Computed values

[GGA-PBEsol] monoclinic Cd6Te4SSe (Cm, monoclinic): volume per atom = 31.5 A^3/atom
[PET-OMat-S (machine-learned potential)] monoclinic scandium zirconium carbide Sc2Zr3C4 (C2/m, monoclinic): bulk modulus B = 140 GPa
[GGA-PBEsol] cubic NpSb (neptunium monoantimonide) (Fm-3m, cubic), (001) facet, slab thickness = 15.3 Å: surface energy per unit area = 0.82 J m⁻²
[HSE06+D3] monoclinic Sb2STe2 (P2/m, monoclinic), 2D sheet, thickness 1 layer: computed band gap = 0.79 eV
[BEEF-vdW] tetragonal magnesium zinc selenide MgZn4Se5 (I-4, tetragonal): directional harmonic mean hole mass ⟨1/mh*⟩⁻¹ = 0.295 mₑ
[r²SCAN] MgHfCuZn (F-43m), neutral Zn-on-Mg antisite, 32-atom cell, from the pure elements: defect formation energy = 0.10 eV
[PET-OMAD-S (machine-learned potential)] orthorhombic Li4Sr2AsPH2 (Amm2, orthorhombic): G_Hill = 30.92 GPa, Hill-averaged Young's modulus = 73.50 GPa, largest normal-mode wavenumber at the simulation cell's Brillouin-zone center = 1001 1/cm, excess enthalpy over a mechanical mixture of Cmcm Li2SrAsH and Cmcm Li2SrPH = 1.394 meV per atom, Poisson's ratio (Voigt–Reuss–Hill average) = 0.188, longitudinal wave speed cL in a polycrystal = 5.059 km s⁻¹
[r²SCAN] Ru-Zn compound RuZn3, thin film exposing the (100) face, film thickness ~7 Å: WF = 4.36 eV
[r²SCAN] BaZn2Sb2 (Pnma), (010) surface, 6.7 Å film: E_vac − E_VBM = 4.07 eV
[r²SCAN] triclinic Hf12Te3S (P1, triclinic): density of electronic states g(E) within roughly 0.4 eV on either side of the Fermi level = 0.610 states/eV per atom, excess enthalpy over a mechanical mixture of I-4 Hf3Te and I-4 Hf3S = 19.66 meV per atom
[BEEF-vdW] anti-PbCl2-type dirubidium telluride(001), slab thickness = 10.9 Å: electron affinity (EA) = 2.18 eV [experiment: Rb2Te (phase not stated): electron affinity 0.5 eV]
[LDA] tetragonal Rh-Pd-Zn compound Rh2PdZn3(110) (P4/mmm, tetragonal), slab thickness = 8.4 Å: WF = 4.73 eV
[LDA] tetragonal silver cadmium indium sulfide AgCd2InS4 (I-42m, tetragonal), Al substituting for In, 1 out of 5 (remark: doubtful: it includes the strain energy of another functional's geometry): substitutional energy = -1.41 eV
[GGA-PBEsol] tetragonal Y-Zn-Ga compound Y3ZnGa2(110) (P4/mmm, tetragonal), slab thickness = 7.4 Å (remark: doubtful: the cell's symmetry or starting geometry may have kept it from a lower structure): WF = 3.66 eV
[GGA-PBEsol] YSc2Pd4In (R-3m), neutral Y-on-In antisite, 32-atom cell: density of electronic states g(E) within roughly 0.4 eV on either side of the Fermi level = 0.607 states/eV per atom
[GGA-PBEsol] ScTiSi (P4/nmm), Ta substituting for Ti, 1 in 8: substitutional energy = 0.19 eV